Computed values

Rb4NaGeO3N2H3 (#15); HSE06 hybrid DFT; computed energy band gap 3.43 eV